crystal & symmetry & case & theory & remark & energy of formation [eV] \\
\hline
Al$_3$PSb$_2$ & #6 & neutral vacant antimony site (site 1 of 4), 48-atom supercell, referenced to the pure elements & GGA-PBEsol & doubtful & 2.59 \\
FeV$_{11}$ & #12 & neutral vacant vanadium site (site 4 of 5), supercell of 24 atoms, under iron-rich conditions & PET-OMat-S (machine-learned potential) & - & 2.75 \\
ordered Ni$_2$Ge$_{0.5}$Si$_{0.5}$ & #99 & neutral vacant silicon site, 24-atom supercell, referenced to the pure elements & DFT-LDA & doubtful: it includes the strain energy of another functional's geometry & 3.73 \\
Zn$_3$S$_2$Se & #6 & neutral vacant sulfur site (site 1 of 4), 24-atom supercell, referenced to the pure elements & r²SCAN & - & 4.18 \\
Ir2CoAl4 & R-3m & neutral Al interstitial, 28-atom cell, from the pure elements & GGA-PBEsol & - & -0.31 \\
Ba3Cu2Fe2O5Se2 & I4/mmm & neutral Fe-on-Cu antisite, 28-atom cell, from the pure elements & r²SCAN & not the ground state & 0.29 \\
InCdGaF6 & P312 & neutral F interstitial, 27-atom cell, from the pure elements & r²SCAN & - & -2.52 \\
In3AlN4 & Pmm2 & neutral Li interstitial, 32-atom cell, from the pure elements & SevenNet-l3i5 (machine-learned potential) & - & -0.17 \\
VCsSe$_3$ & #20 & neutral vacant cesium site, 40-atom supercell, referenced to the pure elements & vdW-DF3-opt2 & doubtful: it includes the strain energy of another functional's geometry & 3.51 \\
SnAuSb$_2$ & #122 & neutral gold antisite on the antimony site, 32-atom supercell, referenced to the pure elements & GGA-PBEsol & - & 0.90 \\
RhPdSrGe$_2$ & #129 & neutral vacant strontium site, 30-atom supercell, referenced to the pure elements & GGA-PBEsol & - & 3.60 \\
Ba$_2$LiNaH$_6$ & #123 & neutral sodium antisite on the lithium site, 40-atom supercell, referenced to the pure elements & HSE & doubtful: it includes the strain energy of another functional's geometry & 0.92 \\
Sn$_6$CuAu$_3$Ni$_2$ & #164 & neutral copper antisite on the gold site (next to 1 Cu, 1 Ni and 6 Sn), 36-atom supercell, referenced to the pure elements & HSE & doubtful: it includes the strain energy of another functional's geometry & 0.38 \\
Cu$_5$AgP & #123 & neutral vacant silver site, 28-atom supercell, referenced to the pure elements & PET-OMAD-S (machine-learned potential) & - & 1.33 \\
LuCa$_2$SbO$_6$ & #148 & neutral vacant oxygen site, 40-atom supercell, referenced to the pure elements & MACE-MPA-0 (machine-learned potential) & - & 4.28 \\
CaNiPt3O8 & R-3m & neutral Ni-on-Pt antisite, 26-atom cell, from the pure elements & r²SCAN+rVV10 & doubtful: it includes the strain energy of another functional's geometry & -0.76 \\
Al$_3$In$_5$As$_4$Sb$_4$ & #160 & neutral oxygen in an interstitial position, 48-atom supercell, referenced to the pure elements & vdW-DF-cx & doubtful: it includes the strain energy of another functional's geometry & -0.79 \\
MnNb$_5$ & #123 & neutral vacant manganese site, supercell of 24 atoms, under niobium-rich conditions & HSE & doubtful: it includes the strain energy of another functional's geometry & 2.63 \\
Ga$_2$In$_2$N$_3$As & #8 & neutral fluorine in an interstitial position, 32-atom supercell, referenced to the pure elements & r²SCAN & doubtful & -3.36 \\
Ga$_2$In$_3$As$_3$Sb$_2$ & #119 & neutral vacant gallium site, 30-atom supercell, referenced to the pure elements & r²SCAN+D4 & - & 2.86 \\
Al$_3$ZnAg$_4$Sr$_2$ & #115 & neutral vacant aluminum site (5-fold site), 40-atom supercell, referenced to the pure elements & GGA-PBEsol & - & 0.87 \\
AgSr$_2$GeSi$_2$ & #69 & neutral germanium antisite on the silicon site, 24-atom supercell, referenced to the pure elements & r²SCAN & - & -0.13 \\
Al$_4$NiY$_2$Si$_2$ & #139 & neutral nickel antisite on the silicon site, 36-atom supercell, referenced to the pure elements & r²SCAN+rVV10 & doubtful: it includes the strain energy of another functional's geometry & 0.20 \\
IrZnF$_6$ & #148 & neutral zinc antisite on the iridium site, 32-atom supercell, referenced to the pure elements & r²SCAN & - & -1.10 \\